compound & space group & system & theory & remark & result \\
\hline
Ca2Mg3Ga & R-3m & neutral Mg vacancy, 24-atom cell & DFT-r2SCAN & - & average DOS within approximately ±0.4 eV of the Fermi level 0.589 states/eV per atom \\
MgPt5As & P4/mmm & - & AM05 & - & average DOS within approximately ±0.4 eV of the Fermi level 0.443 states/eV per atom \\
SrRh6As4 & P-6m2 & Bi substituting for As (9-fold site), 1 in 12 & DFT-HSE06 & - & average DOS within approximately ±0.4 eV of the Fermi level 0.357 states/eV per atom \\
MnP-type WP & Pnma & In substituting for W, 1 in 16 & DFT-PBEsol & - & average DOS within approximately ±0.4 eV of the Fermi level 0.472 states/eV per atom \\
Pt7Cu & Fm-3m & Co substituting for Pt (next to 12 Pt), 1 in 28 & DFT-r2SCAN & - & average DOS within approximately ±0.4 eV of the Fermi level 1.047 states/eV per atom; spin polarization near E$_F$ -3.70 %; max. atomic spin moment m$_s$ 2.284 μ_B \\
PtRh & I4$_1$/amd & neutral Pt vacancy, supercell of 32 atoms & mBEEF & - & average DOS within approximately ±0.4 eV of the Fermi level 1.457 states/eV per atom \\
Ag$_2$GaMg$_6$ & P$\bar{3}$m1 & neutral Ag vacancy, supercell of 36 atoms & LAK & - & average DOS within approximately ±0.4 eV of the Fermi level 0.280 states/eV per atom \\
AgAlY & P31m & neutral Al self-interstitial, supercell of 54 atoms & DFT-r2SCAN & - & average DOS within approximately ±0.4 eV of the Fermi level 0.503 states/eV per atom \\
IrTa & Pmma & Ir-site W (site 1 of 2), 16.7% W doping & DFT (LDA) & - & average DOS within approximately ±0.4 eV of the Fermi level 0.739 states/eV per atom \\
CoHfInPd & F$\bar{4}$3m & Pd-site Ni, site fraction 1/8 & DFT-r2SCAN & - & average DOS within approximately ±0.4 eV of the Fermi level 0.423 states/eV per atom; total magnetization of the cell 12.48 μ_B; max. atomic spin moment m$_s$ 1.618 μ_B \\
Mo$_3$Ta$_4$W$_2$ & P$\bar{3}$m1 & Ta-site Hf (next to 7 Mo, 4 Ta and 3 W), 25% Hf doping & DFT-HSE06 & - & average DOS within approximately ±0.4 eV of the Fermi level 0.641 states/eV per atom \\
Co$_2$Fe$_5$Ni & I4/mmm & neutral Fe on the Ni site, supercell of 32 atoms & DFT-r2SCAN & - & average DOS within approximately ±0.4 eV of the Fermi level 0.512 states/eV per atom; spin polarization near E$_F$ -46.82 %; total magnetization of the cell 75.44 μ_B; max. atomic spin moment m$_s$ 2.931 μ_B \\
La2Ni4InGa3 & P-4m2 & neutral Ga-on-Ni antisite (site 2 of 3), 30-atom cell & DFT-HSE06 & - & average DOS within approximately ±0.4 eV of the Fermi level 0.537 states/eV per atom \\
CePdSb$_2$ & P4/nmm & - & DFT-r2SCAN & doubtful: the average over energy may be far from the value at the Fermi level itself, and can even change the other way & average DOS within approximately ±0.4 eV of the Fermi level 1.596 states/eV per atom \\
Sc4O & Pm-3m & neutral Sc vacancy (12-fold site), 35-atom cell & DFT-HSE06 & - & average DOS within approximately ±0.4 eV of the Fermi level 1.048 states/eV per atom \\
V3RuTe6 & R-3 & - & BEEF-vdW & not the ground state & average DOS within approximately ±0.4 eV of the Fermi level 0.879 states/eV per atom; spin polarization near E$_F$ 69.52 %; max. atomic spin moment m$_s$ 1.979 μ_B \\